First-principles data

With LDA, we obtain for a free-standing 2D crystal of orthorhombic SnTeS₄ (space group No. 31) (1L) a mean electron mass of 0.44 m_e. With r²SCAN, we obtain for a neutral interstitial O atom in trigonal Pt₃SnSSe₇ (space group No. 156) (pure-element reservoirs, 48-atom supercell) (remark: doubtful: it includes the strain energy of another functional's geometry) a defect formation energy of -0.29 eV. With HISS, we obtain for the (110) surface of W5Ag2 (space group C2/m) (8.7 Å film) a work function of 4.65 eV. Calculations on a P atom occupying a S lattice site (site 6 of 6) in trigonal SnNbS₃Se (space group No. 156) (on 1 of 18 sublattice sites) with r2SCAN+D3(BJ) yield a density of states within about 0.4 eV of the Fermi level of 0.327 states/eV per atom. Calculations on an In atom occupying a Sb lattice site in rhombohedral Pt₂PdSb₂ (space group No. 166) (on 1 of 14 sublattice sites) with r²SCAN yield a density of states within about 0.4 eV of the Fermi level of 0.376 states/eV per atom. With vdW-DF3-opt1, we obtain for monoclinic calcium pyroniobate(110) (space group No. 12) (slab thickness = 5.5 Å) an ionization energy of 7.01 eV. Calculations on monoclinic Rb₃KTe₂Br₈I₄ (space group No. 6) with PET-OMAD-S+D3(BJ) (machine-learned potential) yield a volume of 34.0 Å³/atom. With PBEsol, we obtain for monoclinic Cr₂ScTe₄(001) (space group No. 12) (slab thickness = 18.4 Å) a surface energy of 0.93 J/m2. Calculations on rhombohedral ScY₃La₃Se₈ (space group No. 166) with BEEF-vdW yield a density of states within about 0.4 eV of the Fermi level of 0.589 states/eV per atom. With r²SCAN, we obtain for the neutral Zn vacancy in monoclinic ZnNiLa₂O₆ (space group No. 12) (pure-element reservoirs, 40-atom supercell) a defect formation energy of 5.51 eV. With r²SCAN, we obtain for tetragonal Bi₄SnSc₅(110) (space group No. 87) (slab thickness = 13.2 Å) a density of states within about 0.2 eV of the Fermi level of 0.380 states/eV per atom. With HISS, we obtain for rhombohedral ZnPt₂Rh(112̄0) (space group No. 166) (slab thickness = 9.6 Å) (remark: doubtful) a work function of 4.70 eV. Calculations on orthorhombic Zn₃AuHf₄ (space group No. 25) with PBEsol yield a density of states within about 0.4 eV of the Fermi level of 0.880 states/eV per atom. With r2SCAN+rVV10, we obtain for AsOF (space group Cc) a lattice constant a of 4.549 Å, a lattice constant b of 9.198 Å and a lattice constant c of 4.555 Å. With vdW-DF3-opt2, we obtain for neutral antisite Ga on the Te sublattice in monoclinic GaY₄TeSe₂ (space group No. 10) (32 atoms/cell) a density of states within about 0.4 eV of the Fermi level of 0.405 states/eV per atom. With PBEsol, we obtain for orthorhombic MoGe₅N₈ (space group No. 51) (dopants on nearby sites) (remark: doubtful: the moment doesn't fit the electron count, so bands are partly filled on this k-mesh) a net spin moment of the cell of 1.333 μB and a largest spin moment on one atom of 0.383 μB. With PBEsol, we obtain for W2Ir3RhAl2 (space group I4mm) a calculated band gap of 0.00 eV. Calculations on monoclinic Ga₃AlRh₄Ge₂ (space group No. 8) with PET-OMat-S (machine-learned potential) yield a bulk modulus of 135 GPa. Calculations on trigonal NiPtCo₂Fe₂(101̄0) (space group No. 164) (slab thickness = 14.0 Å) with LDA (remark: doubtful: it includes the strain energy of another functional's geometry) yield a surface energy of 2.86 J/m2. With PBEsol+SOC, we obtain for a Co atom occupying an Ag lattice site in orthorhombic AgCNS (on 1 of 8 sublattice sites) a net spin moment of the cell of 2.001 μB, a largest spin moment on one atom of 1.786 μB and a largest orbital moment on one atom, in size of 0.141 μB. With r2SCAN+D3(BJ)-ATM, we obtain for orthorhombic zinc orthovanadate (space group No. 64) an energy of formation of -2.16 eV/atom. Calculations on Cu2Sb2O2SSe (space group P4mm) with SevenNet-l3i5+D3(BJ) (machine-learned potential) yield a volume of 15.5 Å³/atom. Calculations on a Ni atom occupying a Cu lattice site in tetragonal CuHf₂As₄ (space group No. 115) (on 1 of 4 sublattice sites) with r2SCAN+rVV10 (remark: doubtful: it includes the strain energy of another functional's geometry) yield a substitution energy of -0.46 eV. Calculations on orthorhombic VAl₂O₅(010) (space group No. 63) (slab thickness = 9.3 Å) with PBEsol yield a calculated band gap of 0.00 eV. With HSEsol, we obtain for the (100) surface of TaNb6Mo2 (space group C2/m) (14.6 Å film) a density of states within about 0.2 eV of the Fermi level of 0.843 states/eV per atom. Calculations on monoclinic CoRb₂I₄ (space group No. 11) with r²SCAN yield a lattice constant a of 7.755 Å, a lattice constant b of 8.163 Å and a lattice constant c of 10.37 Å. Calculations on monoclinic TaCs₂F₂Br₄(110) (space group No. 12) (slab thickness = 6.1 Å) with SevenNet-0 (machine-learned potential) yield a surface energy of 0.03 J/m2. Calculations on a Bi atom occupying a Si lattice site in orthorhombic silicon disulfide (on 1 of 16 sublattice sites) with DSH yield a calculated widest gap near the Fermi level of 2.364 eV, a calculated gap between filled and empty levels of 2.114 eV, a net spin moment of the cell of 1 μB and a largest spin moment on one atom of 0.311 μB. Calculations on the neutral Pd vacancy in orthorhombic AlGaPdRu (space group No. 47) (pure-element reservoirs, 32-atom supercell) with HSE06 (remark: doubtful: it includes the strain energy of another functional's geometry) yield a defect formation energy of 1.86 eV. With WC, we obtain for orthorhombic Ni₃Rb₂S₄(110) (space group No. 69) (slab thickness = 7.5 Å) a net moment of 0.15 μB/atom. With r²SCAN, we obtain for tetragonal SnPd₂La₂(101) (space group No. 127) (slab thickness = 12.2 Å) a density of states within about 0.2 eV of the Fermi level of 0.586 states/eV per atom. Calculations on trigonal B₃P₂As(112̄0) (space group No. 156) (slab thickness = 6.5 Å) with PBEsol yield a calculated band gap of 0.46 eV.